Calculated properties

Calculations on HfSn2SSe5 (P3m1) with rev-vdW-DF2 yield an electron effective mass m* of 0.39 m0.

With HSE06, we obtain for Mg3Cd3S4Se2 (P3m1, no. 156) (constrained to the Mg3Zn3S4Se2 lattice) an electron effective mass m* of 0.22 m0.

With r2SCAN, we obtain for alpha-Bi2O3 (P21/c) (-2% uniaxial strain along [100]) (remark: doubtful) an electron effective mass m* of 0.56 m0.

With HSE06, we obtain for chalcostibite copper antimony disulphide an electron effective mass m* of 0.37 m0.

With r2SCAN+D3(BJ)+SOC, we obtain for K2LaSbTe3S (Pm, no. 6) (remark: doubtful) an electron effective mass m* of 0.33 m0.

Calculations on tetraphosphorus nonasulfide (P21/c, no. 14) with r2SCAN+D3(BJ) (remark: doubtful: the k-points may have missed a band edge, or a crossing of bands) yield an electron effective mass m* of 1.48 m0.

With PBEsol, we obtain for BaGa4O7 (Pmn21, no. 31) an electron effective mass m* of 0.33 m0.

With PBEsol, we obtain for Ga2AlP3 (Cm, no. 8) (under 3 GPa pressure) (remark: doubtful) an electron effective mass m* of 0.28 m0.

Calculations on ScAlN2 (C2/m, no. 12) (constrained to the InAlN2 lattice) with r2SCAN yield an electron effective mass m* of 0.42 m0.

With MS2, we obtain for dry ice (carbon dioxide) (under 1 GPa pressure) an electron effective mass m* of 0.70 m0.

Calculations on In2Ga3P5 (Imm2) (+0.8% biaxial strain in the (100) plane) with r2SCAN+D4 yield an electron effective mass m* of 0.11 m0.

With HISS, we obtain for C3H3N7S3 (P-1, no. 2) (remark: doubtful) an electron effective mass m* of 1.55 m0.